DFT results

compound  system  functional  remark  result
a-InGaZnO4 (low density, 5.53 g/cc)  O atom (neighbours Zn at 2.02 Å (which has 3 O), In at 2.14 Å (5 O), In at 2.26 Å (5 O), In at 2.30 Å (6 O); 2.39 Å from the defect) at an O vacancy holding one H (charge +1; as H on metal; the missing O was bonded to 1 In and 2 Zn; nearest metals Zn at 1.5 Å, Zn at 1.6 Å, In at 2.5 Å, Ga at 2.9 Å and Zn at 3.4 Å)  r²SCAN ΔSCF  not checked against measurements; a learned potential made the glass; without the cell's charged background, about 0.2 eV higher per unit of positive charge  XPS chemical shift ΔEb of the O 1s level relative to its mean in the defect-free film -0.26 eV
Si-O bond breaking by HF in the water-solvated Si(CH3)2(OH)-OSiH3 cluster model of a low-permittivity organosilicate  3 further explicit waters, etchant at 1 mol/L, associative path  DLPNO-CCSD(T)/CBS//B3LYP-D4 plus ωB97M-V/SMD solvation  this method missed its lab check  largest free energy barrier at 25 °C measured from the reactants or any preceding minimum 93.3 kJ mol⁻¹; common logarithm of the transition-state theory (TST) rate per bond per second in 1 molar etchant at 25 °C -3.6
reaction Ti(CH2)* → Ti* + CH2* on Si-terminated C49-TiSi2(021) (axes a < c < b)  -  r²SCAN+rVV10//rev-vdW-DF2  this method puts whole depositions too far uphill  ΔE of reaction with adsorbates at infinite separation -0.02 eV
the aqueous cleavage of the B-N bond of B(OH)2-NHBH2 (a cluster model of boron nitride) by HF with H3O⁺  3 further explicit waters, etchant at 1 mol/L, its parts already together, associative path  PBE0-D3(BJ)/SMD//B3LYP-D4  this method missed its lab check  largest free energy barrier at 25 °C measured from the reactants or any preceding minimum 62.6 kJ mol⁻¹; log₁₀(k_TST/s⁻¹) per bond (25 °C, [preassociated etchant] = 1 M) 1.8